Simulation summary

When BaSr5Mg4 (space group P4/mmm) is calculated with r2SCAN (remark: metallic, and in good metals electrons carry most of the heat), the Pugh's ratio B/G is 1.54, the longitudinal elastic wave velocity (v_l) is 3.40 km/s, the transverse wave speed c_T is 2.01 km/s, the Debye-averaged speed of sound is 2.22 km/s, the θ_Debye is 190 K and the κ_L,min is 0.34 W/(m·K).
We ran r2SCAN+rVV10 on orthorhombic AlKSb4 (space group #62) and found that its Pugh's ratio B/G is 1.44, its longitudinal elastic wave velocity (v_l) is 3.27 km/s, its transverse wave speed c_T is 1.97 km/s, its Debye-averaged speed of sound is 2.18 km/s, its θ_Debye is 202 K and its κ_L,min is 0.39 W/(m·K).